First-principles data

DFT (PBEsol) gives the (110) surface of NiMg in Pm-3m (10.6 Å film) a nearest-neighbor distance averaged over all atoms of 2.557 Å, a slab thickness between the outermost nuclei of 8.928 Å and a shortest interatomic contact of 2.476 Å. DFT (PBE) gives a Sr dopant on a Ba site in BaSb$_{2}$O$_{6}$ in P$\bar{3}$1m, trigonal (1 of 6 replaced) a substitution energy of 0.15 eV. HSE06 hybrid DFT predicts that a Sb dopant on a Mg site in MgZnSe$_{2}$ in P6$_{3}$mc, hexagonal (12.5% Sb-doped) has a calculated largest gap near E$_{F}$ of 1.300 eV, a calculated E$_{LUMO}$ − E$_{HOMO}$ of 0.000 eV, a net magnetic moment of the simulation cell (spin only) of 0.999 μ_B and a highest spin moment of any atom of 0.195 μ_B. HSE06@PBE gives the (11-20) surface of wurtzite BeO in P63mc (10.8 Å film) an electron affinity (EA) of 1.02 eV. In the lab, BeO (P63mc) shows an electron affinity of 1.5 eV. DFT (PBEsol) gives Nb$_{2}$CN(11$\bar{2}$0) in P$\bar{6}$m2, hexagonal (6.0 Å thick film) a N(E) within ~0.2 eV of E$_{F}$ of 0.646 states/eV per atom. PBE+U gives F substituting for O in Cu2O in Pn-3m (1 in 8) a calculated largest gap near E$_{F}$ of 0.454 eV and a calculated E$_{LUMO}$ − E$_{HOMO}$ of 0.000 eV. Experimentally, undoped Cu2O (Pn-3m) has a band gap of 2.2 eV (0 K). DFT (PBEsol) predicts that Ba$_{2}$ZnO$_{3}$(001) in C2/c, monoclinic (6.2 Å thick film) has an ionization potential of 4.08 eV. DFT-LDA predicts that Pb$_{2}$O$_{3}$(010) in P2$_{1}$/c, monoclinic (11.5 Å thick film) has an ionization potential of 5.26 eV.